At the r²SCAN level, monoclinic Ba4Mg(CN2)4F2 [P21/c, No. 14] (at 300 K) shows a lattice thermal conductivity of 1.6 W/(m K), a lattice thermal diffusivity of 0.78 mm²/s and a heat capacity weighted anharmonic linewidth percent of frequency of 3.5.
At the r2SCAN with spin–orbit coupling level, tetragonal Ba2OTe [P4/nmm, No. 129] shows a undoped conductivity over relaxation time (900 K) of 3.2e-05 ×10¹⁸ per Ω m s.